Compound; Space group; Case; Method; Remark; Result
Nb2CN; Imm2, no. 44; (100) surface, 6.0 Å thick layer; PET-OMAD-S (machine-learned potential); -; surface energy per unit area 3.08 J m-2
SnHfTeSSe2; -; two-dimensional (2D) nanosheet; LAK; doubtful; CBM depth below vacuum 5.52 eV
TaSrNO2; C2/m, no. 12; neutral Ta monovacancy (site 2 of 3), calculated in a cell of 40 atoms; HSE06; -; "theoretical E_LUMO − E_HOMO 0.088 eV; highest spin magnetic moment among all atomic sites 0.886 μ_B"
WSSe; R3m, no. 160; -; PBEsol; -; me* 0.47 m_0
dihafnium sulfide (Hf2S); P63/mmc, no. 194; (10-10) surface, 5.9 Å thick layer; PET-OMat-S (machine-learned potential); -; surface energy per unit area 1.86 J m-2
ordered Si0.5Ge0.5; R-3m, no. 166; As replacing Ge (next to 3 Ge and 1 Si), on 1 of 16 sublattice sites; PBEsol; -; "cell length a 3.940 Å; unit cell dimension c 38.23 Å; average distance from the dopant site to its 4 nearest neighbors 2.471 Å; per-atom volume change ΔV/V0 -0.192 %"
In2GeSiO7; Cm, no. 8; neutral O monovacancy (site 2 of 5), calculated in a cell of 33 atoms; PBEsol; -; max. displacement of host atoms 0.719 Å
ordered W0.5Mo0.5N; P3m1, no. 156; -; PW91; -; theoretical energy gap 0.00 eV
BiNa2SbO6; R3, no. 146; Mg replacing Na (site 2 of 2), on 1 of 8 sublattice sites; PBE; -; substitution energy -1.38 eV
zirconium silicon sulfide (ZrSiS); P4/nmm, no. 129; (100) surface, 10.5 Å thick layer; LDA; -; "nearest-neighbor distance averaged over all atoms 2.521 Å; z_max − z_min of the slab's atomic positions 8.973 Å; smallest interatomic separation 2.420 Å"
Cr2WSi6; C222, no. 21; neutral Cr-on-W antisite, 36-atom supercell, referenced to the pure elements; MACE-MPA-0 (machine-learned potential); -; ΔEf -0.03 eV
β-NbNO; -; (001) surface, 7.7 Å thick layer; PBE; -; "nearest-neighbor distance averaged over all atoms 1.907 Å; z_max − z_min of the slab's atomic positions 7.294 Å; smallest interatomic separation 1.845 Å"
ordered MoS0.5Se1.5; P3m1, no. 156; -; HSE06@PBE; -; "theoretical largest spacing between adjacent energy levels near the Fermi level 1.155 eV; theoretical E_LUMO − E_HOMO 1.155 eV"
rock-salt ScN; Fm-3m; (001) surface, 4.5 Å film; rev-vdW-DF2; -; CBM depth below vacuum 3.14 eV
Al2TaNbO8; Cm; Cd substituting for Al (site 1 of 2), 1 in 6; SevenNet-0 (machine-learned potential); -; substitution energy 6.84 eV
Ga2BAsSb2; Imm2; (100) surface, 4.0 Å film; PBEsol; -; "nearest-neighbor distance averaged over all atoms 2.225 Å; z_max − z_min of the slab's atomic positions 2.735 Å; smallest interatomic separation 1.980 Å"